Calculated properties

[rev-vdW-DF2] N2H4(ads) → NH2NH(ads) + H(ads) on the Pt(111) surface (remark: this method missed its lab check): Ea from the adsorbed reactant = 0.79 eV, Ea,app (from the gas-phase reactant) = -0.75 eV
[r2SCAN+rVV10//rev-vdW-DF2] reaction Ru(C6H6)(chd)* → Ru(cyclo[CCHCHCHCHCH])(chd)* + H* on Ru(10-15) precovered with 1.2 chd per nm², 1.69 nm² cell, chd: 1,3-cyclohexadiene (remark: the same calculation in rev-vdW-DF2 missed its lab check on clean surfaces' barriers; an adsorbate's ring lies on the surface, and has nearly left its metal): Ea from the adsorbed reactant = 0.70 eV
[rev-vdW-DF2] reaction Rh(C2H4)2(acac)* → Rh(C2H4)2* + acac* on Rh(211) precovered with 7.9 O per nm², 1.78 nm² cell, acac: acetylacetonate (remark: this method missed its lab check on clean surfaces' barriers; the surface itself rearranges; the barrier may be too high, as the path starts above the reactants' lowest state; the saddle has no imaginary mode on a rigid slab; the layer rearranges into a higher form than its reference, and a lower one may exist; DFT didn't follow the whole path): Ea from the adsorbed reactant = 1.49 eV
[optB88-vdW//rev-vdW-DF2] CH2CCHCO(a) → CHCCHCO(a) + H(a) on RuAl(110)-Al/Ru (remark: the same calculation in rev-vdW-DF2 missed its lab check): Ea from the adsorbed reactant = 0.12 eV